Computed values

r²SCAN+rVV10 predicts that the reaction Si-O + HCl → Si-Cl + H-O of one molecule with one Si-O bond in non-crystalline Hf2Si2O5N2 (at one 1.6 Å bond picked for a low transition state and for a low product, with the attacked Si bonded to 3 O and 1 N, and the leaving O to 1 Si and 1 Hf at an angle of 137° to the bond) (remark: a learned potential made the glass; the attacked bond doesn't fully break; a higher saddle may lie on the way) has a zero-point correction to ETS, with the free gas and the empty glass as reference of 0.02 eV. r²SCAN+rVV10 gives the reaction Ge-Ge + HCl → Ge-Cl + H-Ge of one molecule with one Ge-Ge bond in non-crystalline GeSe (at one 2.58 Å bond picked for a low transition state, with the attacked Ge bonded to 3 Se and 1 Ge, and the leaving Ge to 1 Se and 2 Ge at angles of 93° and 97° to the bond) (remark: a learned potential made the glass; the attacked bond doesn't fully break) a zero-point correction to ETS, with the free gas and the empty glass as reference of -0.03 eV and a ZPE correction to ΔE_rxn (relative to the separated gas molecule and glass) of 0.06 eV. r²SCAN+rVV10 gives the etch step (*O)SiF3 + HF(g) + NH3(g) → *OH + NH3(g) + SiF4(g) (HF breaking the last Si-O back bond, with NH3 as the proton's relay; once the site has reacted with 2 HF) on α-quartz SiO2(10-10) with a vicinal silanol density of 7.6 nm⁻² (1.31 nm² cell) a ZPE correction to the transition-state energy relative to the separated reactants of 0.18 eV and a ΔE_ZPE (separated reactants → separated products) of 0.07 eV. r²SCAN+rVV10 predicts that the reaction Si-Si + H2 → Si-H + H-Si of one molecule with one Si-Si bond in Si52N56H16 supercell representing Si-rich amorphous SiN:H with 13 at% H (at one 2.43 Å bond picked as typical, with the attacked Si bonded to 1 H, 2 N and 1 Si, and the leaving Si to 3 N and 1 Si at angles of 91°, 98° and 145° to the bond) (remark: the glass is a bond-switching model; other bonds change too) has a zero-point correction to ETS, with the free gas and the empty glass as reference of 0.10 eV.